We ran PBE0-D3(BJ)//ωB97X-D3(BJ) on the gas-phase ion-pair formation e⁻ + GaMe2(AsH3) → GaMe2⁻ + AsH3⁺ + e⁻ (remark: not checked against measurements) and found that its minimum energy thermochemically required for the reaction at 0 K is 9.08 eV.